{"compound": "4H-SiC(000-1):H (1 ML H on the top C layer) after substitution of 9.2 H nm⁻² by Cl", "system": "removal of one surface atom as CCl4(g), lateral cell area of 0.98 nm²", "method": "r2SCAN+rVV10", "remark": "not checked against measurements; a rebuilt layer, which a real surface needn't reach; an upper bound; on the hexagonally stacked one of this polytype's two terraces", "lowest-energy removal cost among the sites examined, any ligands taken off the surface [eV]": 11.87}
{"compound": "initially bare (110) surface of rutile SnO2 after exchanging 3.1 oxygen atoms per square nanometer for 2 fluorine atoms apiece", "system": "removal of one surface atom as SnF4(g), lateral cell area of 1.29 nm²", "method": "RPBE//r2SCAN+rVV10", "remark": "not checked against measurements; an upper bound; sensitive to the slab's thickness", "lowest-energy removal cost among the sites examined, any ligands taken off the surface [eV]": 3.30}
{"compound": "C54-TiSi2(001), restructured from the clean surface, after adsorbing 23.0 O per nm²", "system": "removal of one surface atom as TiO2(g), lateral cell area of 1.57 nm²", "method": "rev-vdW-DF2//r2SCAN+rVV10", "remark": "not checked against measurements; a rebuilt layer, which a real surface needn't reach; an upper bound", "lowest-energy removal cost among the sites examined, any ligands taken off the surface [eV]": 8.93}
{"compound": "Si0.5Ge0.5(100)-(2×1) bearing one H on each dimer atom, following adsorption of 4.9 HCl per square nanometre", "system": "removal of one surface atom as GeH3(g), lateral cell area of 1.23 nm²", "method": "HSE06//r2SCAN+rVV10", "remark": "not checked against measurements; a rebuilt layer, which a real surface needn't reach; an upper bound; one random arrangement of the alloy", "lowest-energy removal cost among the sites examined, any ligands taken off the surface [eV]": 2.46}
{"compound": "initially clean (100) surface of ZrN after 2.4 N per nm² have each been replaced by 3 F", "system": "removal of one surface atom as ZrF(g), lateral cell area of 0.84 nm²", "method": "rev-vdW-DF2//r2SCAN+rVV10", "remark": "not checked against measurements; an upper bound", "lowest-energy removal cost among the sites examined, any ligands taken off the surface [eV]": 8.22}
{"compound": "tetragonal SrTiO3(001) in a reconstructed, hydroxylated SrO-terminated form with OH shared between two Sr and lattice OH, after Cl substitution of 6.6 OH nm⁻²", "system": "removal of one surface atom as TiCl4(g), lateral cell area of 1.21 nm²", "method": "r2SCAN+rVV10", "remark": "not checked against measurements; a rebuilt layer, which a real surface needn't reach; an upper bound", "lowest-energy removal cost among the sites examined, any ligands taken off the surface [eV]": 8.51}
{"compound": "diamond(111), with one H on each top C atom, after adsorbing 4.6 H per nm²", "system": "removal of one surface atom as CH4(g), lateral cell area of 0.88 nm²", "method": "r2SCAN+rVV10", "remark": "not checked against measurements; a rebuilt layer, which a real surface needn't reach; an upper bound", "lowest-energy removal cost among the sites examined, any ligands taken off the surface [eV]": 2.85}
{"compound": "hydroxylated monoclinic ZrO2(001), with 7.5 bridging OH per nm², after adsorbing 0.9 HF per nm²", "system": "removal of one surface atom as H2O(g), 1.07 nm² cell", "method": "r2SCAN+rVV10", "remark": "not checked against measurements; an upper bound", "lowest-energy removal cost among the sites examined, any ligands taken off the surface [eV]": 1.62}
{"compound": "initially clean Si(100)-p(2×2) with buckled dimers after adsorption of 5.1 HBr molecules per nm²", "system": "removal of one surface atom as SiBr3(g), lateral cell area of 1.18 nm²", "method": "r2SCAN+rVV10", "remark": "not checked against measurements; a rebuilt layer, which a real surface needn't reach; an upper bound", "lowest-energy removal cost among the sites examined, any ligands taken off the surface [eV]": 3.11}
{"compound": "Ge(111), with one Cl on each top Ge atom, after adsorbing 1.6 Cl per nm²", "system": "removal of one surface atom as GeCl(g), 1.25 nm² cell", "method": "rev-vdW-DF2//r2SCAN+rVV10", "remark": "not checked against measurements; a rebuilt layer, which a real surface needn't reach; an upper bound", "lowest-energy removal cost among the sites examined, any ligands taken off the surface [eV]": 3.08}
{"compound": "hydroxylated α-Al2O3(1-102), with 4.1 terminal OH and 4.1 bridging OH per nm², after adsorbing 6.6 HCl per nm²", "system": "removal of one surface atom as AlCl3(g), lateral cell area of 1.22 nm²", "method": "RPBE//r2SCAN+rVV10", "remark": "not checked against measurements; a rebuilt layer, which a real surface needn't reach; an upper bound; the starting surface has a lower form", "lowest-energy removal cost among the sites examined, any ligands taken off the surface [eV]": 0.52}
{"compound": "initially bare NbN(100), after replacing 10.3 N per nm² by 3 F each", "system": "removal of one surface atom as NbF5(g), 0.78 nm² cell", "method": "rev-vdW-DF2//r2SCAN+rVV10", "remark": "not checked against measurements; a rebuilt layer, which a real surface needn't reach; an upper bound; the slab may be too thin", "lowest-energy removal cost among the sites examined, any ligands taken off the surface [eV]": 4.42}
{"compound": "fluorinated m-HfO2(001), 7.6 bridging F nm⁻², after an uptake of 3.8 HF nm⁻²", "system": "removal of one surface atom as HfF4(g), lateral cell area of 1.05 nm²", "method": "r2SCAN+rVV10", "remark": "not checked against measurements; an upper bound; the starting surface has a lower form", "lowest-energy removal cost among the sites examined, any ligands taken off the surface [eV]": 5.80}
{"compound": "(0001) surface of GaN, three quarters of its topmost gallium atoms capped by NH2 and the remainder by NH3, following adsorption of 5.7 HCl per square nanometer", "system": "removal of one surface atom as NH3(g), lateral cell area of 1.05 nm²", "method": "RPBE//r2SCAN+rVV10", "remark": "not checked against measurements; a rebuilt layer, which a real surface needn't reach; an upper bound; the polar slab has an unscreened field", "lowest-energy removal cost among the sites examined, any ligands taken off the surface [eV]": 0.76}
{"compound": "Cl-covered Rh(100) at a coverage of 7.0 Cl atoms/nm², starting from the clean surface", "system": "removal of one surface atom as Rh(g), lateral cell area of 1.15 nm²", "method": "r2SCAN+rVV10", "remark": "not checked against measurements; an upper bound; its electronic state is in doubt; r2SCAN+rVV10's magnetism here may be an artefact", "lowest-energy removal cost among the sites examined, any ligands taken off the surface [eV]": 5.78}
{"compound": "F-covered GaAs(110) at a coverage of 11.8 F atoms/nm², starting from the clean surface", "system": "removal of one surface atom as GaF3(g), lateral cell area of 1.35 nm²", "method": "rev-vdW-DF2//r2SCAN+rVV10", "remark": "not checked against measurements; a rebuilt layer, which a real surface needn't reach; an upper bound", "lowest-energy removal cost among the sites examined, any ligands taken off the surface [eV]": 2.19}
{"compound": "Br-covered Ru(10-10) at a coverage of 8.7 Br atoms/nm², starting from the clean surface", "system": "removal of one surface atom as RuBr3(g), lateral cell area of 0.92 nm²", "method": "RPBE//r2SCAN+rVV10", "remark": "not checked against measurements; an upper bound; r2SCAN+rVV10's magnetism here may be an artefact", "lowest-energy removal cost among the sites examined, any ligands taken off the surface [eV]": 4.44}
{"compound": "initially bare CoSi2(111), ending in a Si-Co-Si trilayer, after adsorbing 3.6 Br per nm²", "system": "removal of one surface atom as CoBr3(g), 1.10 nm² cell", "method": "RPBE//r2SCAN+rVV10", "remark": "not checked against measurements; an upper bound", "lowest-energy removal cost among the sites examined, any ligands taken off the surface [eV]": 3.77}
{"compound": "initially bare Ir(111), after adsorbing 11.8 O per nm²", "system": "removal of one surface atom as IrO2(g), 0.76 nm² cell", "method": "RPBE//r2SCAN+rVV10", "remark": "not checked against measurements; a rebuilt layer, which a real surface needn't reach; an upper bound", "lowest-energy removal cost among the sites examined, any ligands taken off the surface [eV]": 2.72}
{"compound": "initially bare anatase TiO2(101), after adsorbing 7.8 HCl per nm²", "system": "removal of one surface atom as TiCl4(g), 1.16 nm² cell", "method": "rev-vdW-DF2//r2SCAN+rVV10", "remark": "not checked against measurements; a rebuilt layer, which a real surface needn't reach; an upper bound", "lowest-energy removal cost among the sites examined, any ligands taken off the surface [eV]": 2.16}
{"compound": "F-covered Au(111) at a coverage of 6.9 F atoms/nm², starting from the clean surface", "system": "removal of one surface atom as Au(g), lateral cell area of 0.87 nm²", "method": "rev-vdW-DF2//r2SCAN+rVV10", "remark": "not checked against measurements; a rebuilt layer, which a real surface needn't reach; an upper bound", "lowest-energy removal cost among the sites examined, any ligands taken off the surface [eV]": 3.56}
{"compound": "rearranged clean β-Si3N4(0001) + 4.0 Cl(ads) per nm²", "system": "removal of one surface atom as SiCl4(g), lateral cell area of 1.50 nm²", "method": "r2SCAN+rVV10", "remark": "not checked against measurements; a rebuilt layer, which a real surface needn't reach; an upper bound", "lowest-energy removal cost among the sites examined, any ligands taken off the surface [eV]": 8.39}
{"compound": "initially bare InP(110), after adsorbing 5.4 I per nm²", "system": "removal of one surface atom as PI3(g), 1.47 nm² cell", "method": "r2SCAN+rVV10", "remark": "not checked against measurements; a rebuilt layer, which a real surface needn't reach; an upper bound", "lowest-energy removal cost among the sites examined, any ligands taken off the surface [eV]": 4.10}